| formula | symmetry | case | method | remark | result |
|---|---|---|---|---|---|
| MgLaRhGe2 | I-4m2 | (100) surface, 6.2 Å film | DFT (r2SCAN) | - | electronic density of states near the Fermi level (within about 0.2 eV) 0.639 states/eV per atom |
| TaSi7C8 | Cm | neutral Ta-on-Si antisite (site 7 of 7), 32-atom cell | MS0 | - | electronic density of states near the Fermi level (within about 0.4 eV) 0.222 states/eV per atom |
| Co5Cu2V | I4/mmm | - | DFT-PBEsol | doubtful | electronic density of states near the Fermi level (within about 0.4 eV) 1.267 states/eV per atom; spin polarisation near the Fermi level -42.55 %; largest atomic spin magnetic moment 1.147 Bohr magnetons |
| A15 PdV3 | - | Ga atom occupying a Pd lattice site (Ga(Pd)), 12.5% Ga | DFT-PBEsol | - | electronic density of states near the Fermi level (within about 0.4 eV) 1.226 states/eV per atom |